Calculated properties

Compound, Theory, Remark, Change of vacuum level on adding the sheet [eV]
1T-TaSe2/PdS2 monolayer, r2SCAN+rVV10, -, -0.053
1T-TaSe2/ZrS3 monolayer, r2SCAN+rVV10, -, 0.005
monolayer SnSe2 on 1T-TaS2, r2SCAN+rVV10, -, -0.004
IrTe2/SnO monolayer, r2SCAN+rVV10, -, -0.565
monolayer MoSe2 on AuAl2(111), r2SCAN+rVV10, -, 0.142
IrTe2/WSSe monolayer (S side down), r2SCAN+rVV10, -, -0.835
1T-TaSe2/PtSe2 monolayer, r2SCAN+rVV10, -, -0.021
monolayer BiOCl on Ag(100), r2SCAN+rVV10, -, 0.018
monolayer ZrS2 on Pt(110), r2SCAN+rVV10, the sheet didn't stay whole, -0.005
monolayer InSe on WSi2(110), r2SCAN+rVV10, the sheet didn't stay whole, 0.293
Ir (110)/MoTe2 monolayer, r2SCAN+rVV10, -, -0.704
Rh (110)/HfS2 monolayer, r2SCAN+rVV10, the sheet didn't stay whole, 0.531